DFT results

compound & symmetry & system & functional & remark & result \\
\hline
Ru(0001)/a-SiO$_{2}$/Ru(0001) (+1.1 O/nm²) & - & Si atom (bonded to 4 O at 1.60 to 1.63 Å; 5.5 Å into the amorphous SiO2 from the electrode's outer plane) in a stack & LAK ΔSCF on r2SCAN geometries & atoms' shifts narrowly missed their lab check; one small model of the interface; the oxide's binding energies are probably too high & silicon 2p photoelectron binding energy E$_{b}$ below the Fermi level, calibrated to one experimental reference line 103.70 eV \\
dimolybdenum carbide & Pbcn, No. 60 & nickel substituting for carbon (NiC), rich limits set by the pure elements or spontaneous vacancies, ignoring other compounds & r2SCAN meta-GGA & not checked against measurements & solution energy of Ni under Mo-rich conditions, relative to bulk Ni 3.30 eV; solution energy of Ni under C-rich conditions, relative to bulk Ni 3.80 eV \\
ordered Hf$_{0.5}$Zr$_{0.5}$O$_{2}$ & Pc, No. 7 & platinum substituting for hafnium (PtHf), net spin 1 μB at charge -1 and 0 μB at charge -2, in a metastable form at charge -1 & HISS & the host also self-traps holes; such barriers missed their lab check, and real ones can be far lower & non-radiative hole-capture barrier by Marcus theory, starting from charge state -2 0.36 eV \\
Ca-doped BaTiO$_{3}$ perovskite (5 Ca replacing Ba per 8 f.u.) & - & one quasi-random cell, stress-free, space group Pmm2, pseudocubic axes a ≤ b ≤ c & DFT-LDA & not checked against measurements; the perovskite cell's tilts and polarity may come from its cation order; the cell is polar, so this may be a frozen ferroelectric's response; includes local shifts around the defects & ionic dipole moment per unit volume from formal charges 30.7 μC cm⁻² \\
5-coordinated surface site of ScF$_{3}$ (100) & - & reaction Sc* + 3 F* + 3 HBr(g) → Sc vacancy + ScBr3(g) + 3 HF(g) at a top Sc atom (originally bonded to 5 F), 1.62 nm² cell & ωB97M-V//r2SCAN+rVV10 & r2SCAN+rVV10 missed its lab check on which materials etch; the vacancy's form may be peculiar to r2SCAN+rVV10 & ΔE$_{rxn}$ per atom removed (overall reaction) 5.80 eV \\
an N dangling bond (backed by three Ga) near the interface of Si3N4 on the polar faces of Al0.25Ga0.75N & - & 0.9 Å into the Al0.25Ga0.75N from interface 2, the N face, (000-1), of Al0.25Ga0.75N against Si3N4, total charge 0, reaction: N• + H2 → N-H + H & r2SCAN+rVV10 & one path at one site in one model; the released atom ends up bonded, not free; not checked against measurements & energy of the transition state relative to the final state 1.06 eV \\
niobium metal & Im-3m, No. 229 & substitutional silver (AgNb) & r2SCAN meta-GGA & the same calculation in PBEsol missed its lab check & isotropic elastic dipole (positive for lattice expansion) -1.2 eV \\
Nb$_{5}$Ni$_{4}$P$_{4}$ & I4/m, No. 87 & r2SCAN structure & r2SCAN meta-GGA & - & average Fermi velocity 2.80 ×10⁵ m/s \\
an adlayer of (CH3)3CN on Si-terminated tetragonal MoSi2(112) & - & 1.24 nm² cell & rev-vdW-DF2 & - & eΦ at an adsorbate coverage of 3.2 per nm² 2.95 eV; average Bader charge per adsorbate at a coverage of 3.2 nm⁻² -1.46 e; eΦ at an adsorbate coverage of 4.0 per nm² 3.36 eV; average Bader charge per adsorbate at a coverage of 4.0 nm⁻² -1.41 e \\
adsorbate-free Ru(0001) & - & band of the rock of CH3 bonded to N (the 3rd highest in wavenumber of 3 such; 2 modes per cell) at the reacting site before the step NMe2* + H* → HNMe2 (earlier: HNMe2 dissociates at a bond to H), 1.0 nm² cell & DFT (PBEsol) & such values missed their lab check in r2SCAN+rVV10 & harmonic vibrational frequency (intensity-weighted average) 1013 cm^-1 \\
CH$_{2}$NH* → CHNH* + H* on the Si-terminated TaSi$_{2}$(10-12) surface & - & - & rev-vdW-DF2 & - & d(C–H) at the transition state for the bond being cleaved 1.67 angstrom; ν‡ (magnitude of the imaginary frequency, fixed slab) 935 cm^-1; total net Bader charge of the adsorbed species in the TS geometry -1.72 e; ZPE correction to E$_{a}$,fwd -0.16 eV \\
F-transfer step from adsorbed OC(O)CC(O)CFO to the Cu(111) surface, OC(O)CC(O)CFO* → OC(O)CC(O)CO* + F* & - & - & RPBE//rev-vdW-DF2 & a lower path, on which other bonds change too, may exist & reaction barrier measured from the adsorbed reactant 1.40 eV \\
gas-phase dissociative electron attachment e⁻ + AlCl2(SMe) → AlCl2⁻ + SMe & - & - & ωB97M-V//ωB97X-D3(BJ) & not checked against measurements & thermochemical reaction threshold ΔE(0 K) 1.40 eV \\
amorphous indium zinc oxide with an atomic In:Zn ratio of 1:5 & - & Zn atom (neighbours O at 1.92, 1.96, 2.05 and 2.11 Å; H at 2.23 Å; nearest metal Zn at 2.97 Å; 2.23 Å from the defect) at interstitial H (charge 0; as H on metal; nearest metals Zn at 1.7 Å, Zn at 2.2 Å, Zn at 2.6 Å, In at 2.6 Å and Zn at 2.6 Å) & HSE06 on r2SCAN geometries & a learned potential made the glass; the isotropic part lacks core polarization; this form is never the stable one in HSE06 & isotropic HFCC of ⁶⁷Zn -19.4 MHz; smallest-magnitude principal value of the ⁶⁷Zn hyperfine tensor -18.3 MHz; ⁶⁷Zn hyperfine principal value (intermediate in magnitude) -18.8 MHz; ⁶⁷Zn hyperfine tensor eigenvalue of greatest magnitude -21.1 MHz \\
4H-silicon carbide & - & vacancy-fluorine pair (VSi–FC), on the hexagonal site of C and the quasi-cubic site of Si, net spin 1 μB at charge 0 and 0 μB at charge -1 & HISS & - & configuration-coordinate difference ΔQ between the q = 0 and q = -1 equilibrium geometries 0.81 amu^½ Å; largest atomic displacement between the 0 and -1 charge states 0.08 angstrom \\
SiCl2CH3 adsorbed on Si-terminated ZrSi2(021) (axes c < a < b) & - & - & rev-vdW-DF2 & this method missed its lab check & formation energy with CH$_{4}$(g), SiH$_{4}$(g), HCl(g) and H$_{2}$(g) as reference species -2.64 eV \\
freestanding HfO$_{2}$ membrane with (110) faces and 7 cation layers, derived from the polar oIII polymorph (Pca2_1) & - & polar axis c, bare & one-shot HSE06 on r2SCAN+rVV10 orbitals and geometries & not checked against measurements; the k-mesh can miss a band edge & ionisation potential referenced to the higher of the two faces' vacuum levels 6.28 eV; ionization energy (IE) on the side with the lower vacuum energy 6.16 eV; higher-vacuum-level-side electron affinity 1.53 eV; χ (surface with lower E$_{vac}$) 1.41 eV; computed E$_{g}$ (counting any surface states) 4.75 eV \\
bare WC(0001), ending in W & - & etch step NF3(g) → F (on 3 W) + NF2 (on 1 W) (NF3 breaking its N-F bond), 0.88 nm² cell & r2SCAN+rVV10 & not checked against measurements & ΔE‡ relative to the adsorbed state 0.13 eV; transition-state energy vs. reactants at infinite separation -0.46 eV; activation barrier in the reverse direction 3.70 eV; highest overall barrier between any state and a later state on the energy profile 0.13 eV \\
gas-phase transition state leading from RhCl(CO)$_{2}$ and HI to the oxidative-addition product RhHClI(CO)$_{2}$ & - & singlet path & ωB97X-D3(BJ) & - & imaginary-mode wavenumber (magnitude) 400 cm^-1; net Hirshfeld charge on the first reactant moiety -0.18 e \\
bilayer of PtSSe (S-Pt-Se from the bottom) on H-MoTe2 in AbA CaB stacking & - & sites lettered from the bottom, anions in capitals, strained to a common lattice & r2SCAN+rVV10 & not checked against measurements & energy change on going from AbA BcA to this stacking 17.14 meV per unit cell; interlayer spacing d (between the facing atomic planes) 3.218 angstrom; dipole potential step (upper vacuum relative to lower vacuum) 450.9 mV; interlayer shear phonon frequency with the layers treated as rigid 15.0 cm^-1; interlayer breathing mode of rigid layers 25.5 cm^-1; electron transfer from the bottom layer to the top layer 8.50 ×10¹² cm⁻² \\
graphite(0001) surface & - & one impact of a neutral 5 eV Ar atom, incident at 45° from the normal, on a line that passes 1.90 Å from C at the top and 0.92 Å from C at the top, slab at 0 K, depths below the host's highest atom, negative above it & r2SCAN molecular dynamics & one trajectory, not a mean & projectile depth after 1.3 fs -3.41 angstrom; projectile depth after 15.6 fs -2.91 angstrom; projectile depth after 28.6 fs -2.49 angstrom; projectile depth after 44.2 fs -2.12 angstrom; projectile depth after 46.8 fs -2.08 angstrom; projectile depth after 62.4 fs -2.03 angstrom \\
a-InGaZnO (In:Ga:Zn = 5:1:3) & - & Zn atom (bonded to 5 O; 3.33 Å from the defect) at interstitial H (charge -1; as H on metal; nearest metals In at 1.9 Å, In at 1.9 Å, In at 2.5 Å, In at 2.8 Å and Zn at 3.3 Å) & r2SCAN meta-GGA & not checked against measurements; a learned potential made the glass; usually not the lowest form at this charge; without the cell's charged background, about 0.2 eV higher per unit of positive charge; with the core hole its sign may differ & initial-state Zn 1s core-level binding energy shift relative to the Zn average in the defect-free film -0.12 eV; initial-state zinc 1s core-electron binding energy minus that of the same atom without the defect 0.03 eV \\
a-SiO$_{2}$ surface at a coverage of 4.1 Si-CH$_{3}$ nm⁻² & - & etch step (*O)3Si(CH3) + HCl(g) → (*O)2SiCl(CH3) + *OH (HCl breaking the Si-O back bond), at the Si that starts bonded to O at 1.62, O at 1.64, O at 1.67 and C at 1.85 Å, whose 1.62 Å bond breaks, 1.45 nm² cell & HSE06-D3(BJ)//r2SCAN+rVV10 & may include the release of crowding strain; one patch of a glass that a learned potential made; one site of one small amorphous model & computed HOMO–LUMO gap of the thin slab with the reaction products adsorbed, including surface states 6.70 eV \\
an interstitial O2 molecule in amorphous In-Zn oxide (In:Zn = 2:1) & - & charge -1, as a superoxide ion, with O bonded to In at 2.39 Å, In at 2.48 Å, and O bonded to In at 2.36 Å, In at 2.61 Å & r2SCAN meta-GGA & a learned potential made the glass; in a larger cell the conduction band may take its electrons & d_O–O 1.323 angstrom; highest defect-mode frequency in the harmonic, fixed-host approximation 1157 cm^-1; average Bader charge of those O atoms -0.42 e \\